First-principles data

r²SCAN predicts that NaGe (sodium germanide) (#63) has a spin polarization of the current (negative for minority spin) of 0.0 %.